Simulation summary

Calculations on the recoil ejection of Cl from the surface of OH/H-terminated Si(100)-(2×1) (one of each per dimer, all OH on the same side of the row) after replacement of 0.8 OH per nm² by Cl (PKA: Cl with 1 Cl–Si bond to the surface, depth from topmost atom: 0.14 Å, E_PKA = 4.953 eV, direction: outward normal, cell: 1.18 nm², temperature: 0 K, one trajectory) with r²SCAN molecular dynamics yield a magnetic moment within the Cl's atomic spheres (at 10.3 fs) of 0.00 μB, a magnetic moment within the Cl's atomic spheres (at 22.3 fs) of 0.00 μB, a magnetic moment within the Cl's atomic spheres (at 35.8 fs) of 0.00 μB, a magnetic moment within the Cl's atomic spheres (at 53.8 fs) of 0.00 μB and a magnetic moment within the Cl's atomic spheres (at 74.8 fs) of 0.42 μB.